compound, symmetry, functional, remark, result
ZrTi2Mn9, C2/m, DFT (r2SCAN), -, Zr 4d PDOS per atom integrated over occupied states 3.3; band center ε_4d − EF of occupied Zr states -1.88 eV; Ti 3d PDOS per atom integrated over occupied states 2.9; band center ε_3d − EF of occupied Ti states -1.40 eV; Mn 3d PDOS per atom integrated over occupied states 5.7; band center ε_3d − EF of occupied Mn states -2.87 eV
monoclinic BiCrS₃, "P2₁/m, monoclinic", r²SCAN+rVV10, -, effective mass of holes in the [101̄] direction 0.62 m_e; mh* along b 1.3 m_e; effective mass of holes at an angle of 18° to [101] 1.8 m_e
Zn2NiMn3O8, C2/m, r²SCAN+U, -, electron effective mass along [010] 0.89 m_e; electron effective mass me* at 5° from c 0.92 m_e; CB effective mass me* at 5° from the a* direction 1.0 m_e
orthorhombic YZr₃, "Cmcm, orthorhombic", DFT (r2SCAN), -, volume per atom 25.3 Å^3/atom
cubic ordered Mg₀.₅Zn₀.₅Ag, "Fm3̄m, cubic", DFT (r2SCAN), -, "perceptual lightness L* 79; CIELAB a* (+ red, − green) 31; CIE b* 0.00; C* 31"
rhombohedral MnAu₆Zn₈, "R3̄, rhombohedral", DFT (r2SCAN), -, ΔEf -0.20 eV atom⁻¹
orthorhombic Y₆MgAl₅, "Cmmm, orthorhombic", DFT (r2SCAN), -, elastic constant C11 141 GPa; elastic constant C12 -0.9 GPa; elastic constant C13 51.1 GPa; elastic constant C22 137 GPa; elastic constant C23 51.0 GPa; elastic constant C33 85.4 GPa
rhombohedral Y₈GeP₃Se₄, "R3̄m, rhombohedral", DFT (r2SCAN), "metallic, and in good metals electrons carry most of the heat", bulk modulus divided by modulus of rigidity 1.49; vl 5.48 km s⁻¹; vt 3.26 km s⁻¹; average acoustic velocity 3.61 km s⁻¹; Debye temperature θD 374 K; minimum lattice thermal conductivity 0.81 W/mK
tetragonal Rb₇O₂Br₃, "I4/mmm, tetragonal", r²SCAN+rVV10, -, "Rb 4p PDOS per atom integrated over occupied states 6.0; rubidium 4p band centre (filled states only, valence band top at zero) -11.86 eV; O 2p PDOS per atom integrated over occupied states 5.4; oxygen 2p band centre (filled states only, valence band top at zero) -0.60 eV; Br 4p PDOS per atom integrated over occupied states 5.7; bromine 4p band centre (filled states only, valence band top at zero) -4.21 eV"
orthorhombic Sr₃Te₂Se, "Immm, orthorhombic", r²SCAN+rVV10, -, electron effective mass along [010] 0.34 m_e; effective mass of electrons along the crystallographic a axis 0.39 m_e; me* along c 0.41 m_e
monoclinic BiAsSe₃, "P2₁/m, monoclinic", r²SCAN + spin-orbit coupling, -, r2SCAN band gap with spin-orbit coupling 0.44 eV
TiV5C4, C2/m, DFT (r2SCAN), -, worst-axis ρ0λ 22.9 ×10⁻¹⁶ Ω m²; spin polarization of the current -15 %
tetragonal HfCuAu, "I4mm, tetragonal", DFT (r2SCAN), -, interband ε2 averaged over 800–2500 nm 24
monoclinic ordered Ba₀.₅Sr₁.₅Ni, "C2/m, monoclinic", r²SCAN+rVV10, -, shortest Ni–Ni bond length 2.28 angstrom; closest Sr–Ni contact distance 2.94 angstrom; closest Ba–Ni contact distance 3.00 angstrom
monoclinic Rb₂MgZr₂Se₆, "C2/m, monoclinic", r²SCAN+rVV10, -, electron effective mass me* at 2° from a 0.68 m_e; electron effective mass along [010] 0.73 m_e; electron effective mass along a direction 2° from the reciprocal axis c* 2.9 m_e
tetragonal Mn₃ZnGa₂, "P4/mmm, tetragonal", DFT (r2SCAN), -, average Bader volume of Mn 12.8 Å3; average Bader volume of Zn 14.9 Å3; average Bader volume of Ga 15.6 Å3
tetragonal Mg₂TiGa, "P4/mmm, tetragonal", DFT (r2SCAN), "metallic, and in good metals electrons carry most of the heat", electronic part of the thermal conductivity at 300 K derived from the electrical resistivity via the W–F law 38 W/mK; bulk modulus divided by modulus of rigidity 1.36; vl 6.04 km s⁻¹; vt 3.68 km s⁻¹; average acoustic velocity 4.06 km s⁻¹; Debye temperature θD 462 K; minimum lattice thermal conductivity 1.1 W/mK
trigonal Sr₂Pd₆Ge, "P3̄m1, trigonal", DFT (r2SCAN), -, ΔEf -0.58 eV atom⁻¹
HgOsCl5, P-1, r²SCAN+rVV10, -, volume per atom 25.3 Å^3/atom
tetragonal NiSc₂N₂, "I4/mmm, tetragonal", DFT (r2SCAN), -, average Bader charge of Ni -0.13 e; average Bader charge of Sc 1.82 e; average Bader charge of N -1.75 e
monoclinic Ce₂NpHfN₆, "P2₁/c, monoclinic", DFT (r2SCAN), -, average Bader charge of Ce 2.08 e; average Bader charge of Np 2.35 e; average Bader charge of Hf 2.43 e; average Bader charge of N -1.49 e
K2HF, R-3m, hybrid DFT (HSE06), -, calculated direct gap Eg^dir 5.66 eV; calculated fundamental gap including spin–orbit effects 4.73 eV
LaAg6Sn6, Immm, DFT (r2SCAN), -, real part of the relative permittivity at 633 nm -12; imaginary permittivity ε″ at 633 nm 24
orthorhombic Sc₂Rh₅Sb, "Pbam, orthorhombic", DFT (r2SCAN), -, Sc 3d PDOS per atom integrated over occupied states 1.8; band center ε_3d − EF of occupied Sc states -2.49 eV; Rh 4d PDOS per atom integrated over occupied states 8.4; band center ε_4d − EF of occupied Rh states -2.41 eV; Sb 5s PDOS per atom integrated over occupied states 1.4; band center ε_5s − EF of occupied Sb states -10.78 eV